Simulation summary

RS-DDH gives Nb2SbO7F (Cmmm) a theoretical smallest direct gap of 3.924 eV.
r²SCAN+rVV10 predicts that ZrSnTe10 (Amm2) (external pressure of 4 GPa) has a volume of 30.3 Å³/atom.
r2SCAN meta-GGA predicts that Pd5CuCd4 (P4/mmm) (uniaxially strained by +4.5% along [110], zero transverse strain) has a theoretical band gap of 0.00 eV.
r²SCAN+D3(BJ) predicts that B2Al2NP3 (P3m1) (-0.5% axial strain in the [11-20] direction) has a density of states within about 0.2 eV of the Fermi level of 0.050 states/eV per atom.
rev-vdW-DF2 gives MnRh3O8 (R-3m) a lattice constant a of 6.034 Å, a lattice constant c of 13.00 Å, a density of 5.973 g/cm³ and a mean distance to the nearest neighbour of 1.948 Å.
HSE06 hybrid DFT predicts that Na5CuN2 (I4/mmm) (external pressure of 6 GPa) (remark: doubtful) has a theoretical smallest direct gap of 0.920 eV.
DFT (PBEsol) gives silver iron oxide (AgFeO2) (P6_3/mmc) (↑↓↑↓ spin order) a largest spin moment on one atom of 1.108 μB, an energy relative to the parallel start of 11.38 meV per Fe atom and a density of states within about 0.4 eV of the Fermi level of 0.697 states/eV per atom.
MACE-MPA-0 (machine-learned potential) gives AuCu3-type PuAl3 (biaxially strained by +4.5% in the (001) plane) a highest zone-centre vibration of the computed cell of 219.7 cm⁻¹, an energy relative to the unstrained cell of 33.76 meV/atom and a mean in-plane stress, positive in tension of 5.559 GPa.